DFT results

| Compound | Space group | Functional | Energy of mixing from Sr2ZnSb2 and Sr2ZnP2 in the Ibam structure [meV/atom] |
|---|---|---|---|
| Sr2ZnSbP | Ima2, orthorhombic | DFT-PBEsol | 37.25 |